| compound | symmetry | functional | result |
|---|---|---|---|
| Sr8V6O19 | C2 | r2SCAN+U | conduction-band density-of-states effective mass 5.6 m_0; effective DOS Nc (T = 300 K) 3.3e+20 per cm³; CB1–CB2 separation within the CBM spin channel 0.06 eV; absolute energy difference between the majority- and minority-spin conduction band edges 0.13 eV; hole effective mass mp* 2.4 m_0; effective hole mass for density of states calculations 1.9 m_0 |
| Cd5PoS4 | I-4m2 | r2SCAN+rVV10 | conduction-band density-of-states effective mass 0.086 m_0; effective DOS Nc (T = 300 K) 6.3e+17 per cm³; gap to the next-higher conduction band 1.84 eV; hole effective mass mp* 0.46 m_0; effective hole mass for density of states calculations 2.9 m_0; Nv at 300 K 1.2e+20 per cm³ |
| RaNi2F6 | P-31m | r2SCAN+U | conduction-band density-of-states effective mass 26 m_0; effective DOS Nc (T = 300 K) 3.3e+21 per cm³; CB1–CB2 separation within the CBM spin channel 0.00 eV; hole effective mass mp* 11 m_0; effective hole mass for density of states calculations 12 m_0; Nv at 300 K 1e+21 per cm³ |
| SrVO3 | P21/m | r2SCAN+U | conduction-band density-of-states effective mass 1.8 m_0; effective DOS Nc (T = 300 K) 5.9e+19 per cm³; CB1–CB2 separation within the CBM spin channel 0.19 eV; absolute energy difference between the majority- and minority-spin conduction band edges 0.66 eV; hole effective mass mp* 1.5 m_0; effective hole mass for density of states calculations 2.5 m_0 |
| Tb3Si2S8I | C2/c | r2SCAN | conduction-band density-of-states effective mass 1.9 m_0; effective DOS Nc (T = 300 K) 6.8e+19 per cm³; gap to the next-higher conduction band 0.03 eV; hole effective mass mp* 1.9 m_0; effective hole mass for density of states calculations 2.5 m_0; Nv at 300 K 1e+20 per cm³ |
| SrSiTeO6 | P312 | r2SCAN | conduction-band density-of-states effective mass 0.58 m_0; effective DOS Nc (T = 300 K) 1.1e+19 per cm³; gap to the next-higher conduction band 3.44 eV; hole effective mass mp* 8.1 m_0; effective hole mass for density of states calculations 20 m_0; Nv at 300 K 2.2e+21 per cm³ |
| Sr2SnSbP | P21/m | r2SCAN+rVV10 | conduction-band density-of-states effective mass 0.29 m_0; effective DOS Nc (T = 300 K) 3.9e+18 per cm³; gap to the next-higher conduction band 0.59 eV; hole effective mass mp* 1.6 m_0; effective hole mass for density of states calculations 3.3 m_0; Nv at 300 K 1.5e+20 per cm³ |
| AgTi4(PO4)6 | P-1 | r2SCAN | conduction-band density-of-states effective mass 2.5 m_0; effective DOS Nc (T = 300 K) 9.6e+19 per cm³; CB1–CB2 separation within the CBM spin channel 2.80 eV; absolute energy difference between the majority- and minority-spin conduction band edges 2.87 eV; hole effective mass mp* 3.8 m_0; effective hole mass for density of states calculations 3.6 m_0 |
| Cs2SrNiF6 | Fm-3m | r2SCAN+U | conduction-band density-of-states effective mass 44 m_0; effective DOS Nc (T = 300 K) 7.3e+21 per cm³; CB1–CB2 separation within the CBM spin channel 0.00 eV; effective hole mass for density of states calculations 41 m_0; Nv at 300 K 6.7e+21 per cm³; separation of the two highest valence bands in the VBM spin channel 0.00 eV |
| ordered Hg0.75Zn0.25Cl2 | R-3m | r2SCAN+rVV10 | conduction-band density-of-states effective mass 0.38 m_0; effective DOS Nc (T = 300 K) 6e+18 per cm³; gap to the next-higher conduction band 0.44 eV; hole effective mass mp* 2.3 m_0; effective hole mass for density of states calculations 6.1 m_0; Nv at 300 K 3.7e+20 per cm³ |
| K2MnPo2 | Ibam | r2SCAN+rVV10 | conduction-band density-of-states effective mass 0.29 m_0; effective DOS Nc (T = 300 K) 3.8e+18 per cm³; CB1–CB2 separation within the CBM spin channel 0.50 eV; hole effective mass mp* 4.0 m_0; effective hole mass for density of states calculations 6.2 m_0; Nv at 300 K 3.9e+20 per cm³ |
| K3Ti2NbO8 | P-3m1 | r2SCAN | conduction-band density-of-states effective mass 2.4 m_0; effective DOS Nc (T = 300 K) 9.6e+19 per cm³; gap to the next-higher conduction band 0.00 eV; hole effective mass mp* 2.4 m_0; effective hole mass for density of states calculations 6.5 m_0; Nv at 300 K 4.2e+20 per cm³ |
| CsSmZnTe3 | Cmcm | r2SCAN+rVV10 | conduction-band density-of-states effective mass 0.96 m_0; effective DOS Nc (T = 300 K) 2.3e+19 per cm³; gap to the next-higher conduction band 0.20 eV; hole effective mass mp* 0.46 m_0; effective hole mass for density of states calculations 0.78 m_0; Nv at 300 K 1.7e+19 per cm³ |
| molybdenum(III) iodide (MoI3) | P63/mcm | r2SCAN+U+rVV10 | conduction-band density-of-states effective mass 4.2 m_0; effective DOS Nc (T = 300 K) 2.2e+20 per cm³; CB1–CB2 separation within the CBM spin channel 0.00 eV; hole effective mass mp* 1.3 m_0; effective hole mass for density of states calculations 2.0 m_0; Nv at 300 K 7.1e+19 per cm³ |
| Li4RaB2N4 | C2/c | r2SCAN | conduction-band density-of-states effective mass 0.53 m_0; effective DOS Nc (T = 300 K) 9.6e+18 per cm³; gap to the next-higher conduction band 0.73 eV; hole effective mass mp* 1.5 m_0; effective hole mass for density of states calculations 1.9 m_0; Nv at 300 K 6.7e+19 per cm³ |
| ThGeS4 | I41/amd | r2SCAN+rVV10 | conduction-band density-of-states effective mass 0.33 m_0; effective DOS Nc (T = 300 K) 4.8e+18 per cm³; gap to the next-higher conduction band 1.91 eV; hole effective mass mp* 1.2 m_0; effective hole mass for density of states calculations 1.8 m_0; Nv at 300 K 6.1e+19 per cm³ |